Calculations on a Si atom (bonded to 4 O, and to O of the surface) of intact adsorbed Si(OEt)4 on clean amorphous InGaZnO4 surface (0.86 nm⁻² coverage) with PBEsol ΔSCF on r2SCAN+rVV10 geometries (remark: not checked against measurements; one small patch, and a learned potential made the glass; at best metastable, as a reacted form is lower) yield a core-level Si 2p3/2 binding-energy shift (relative to Si bonded to 4 O in gaseous Si(OEt)4) of 0.57 eV.
With optB88-vdW//r2SCAN+rVV10, we obtain for the reaction Hf(NMe2)4 → HfC8H24N4(H)* (in which the surface's O-H bond parts, with what it took from the surface in brackets; Hf(NMe2)4 = tetrakis(dimethylamido)hafnium) at a full inhibitor layer of butylphosphonic acid (bound by BuPO3H2 + OH* → PC4H10O3* + H2O; 3.3 per nm²), less one molecule per cell, on amorphous HfO2 with 6.7 OH/nm² (in-plane cell area 1.19 nm²) (remark: not checked against measurements; from a constrained structure, not a true saddle; one patch of a glass that a learned potential made) a transition-state energy (relative to the separated reactants) of -1.18 eV and a shift of the transition-state energy by the inhibitor (inhibited less uninhibited surface, each at its best site) of 1.09 eV.
With LAK on r2SCAN geometries, we obtain for an In atom (bonded to 6 O at 2.04 to 2.30 Å) in amorphous mixed oxide of indium, gallium and zinc in the atomic proportions 4:2:3 (quenched structure 6, no defects) (remark: such values missed their lab check, which had only other elements; a learned potential made the glass; the sign means little, as η is near 1) a quadrupole coupling C_Q of ¹¹⁵In of 235 MHz.
With r2SCAN + defect scattering theory, we obtain for a C interstitial (C_i) in tetragonal Al3Ru2 (space group I4/mmm) (remark: not checked against measurements; may not be converged with the cell's size) a residual resistivity in the dilute limit (averaged over directions) of 41.4 μΩ cm per at.%, a residual resistivity in the dilute limit (along a) of 18.6 μΩ cm per at.% and a residual resistivity in the dilute limit (along c) of 86.9 μΩ cm per at.%.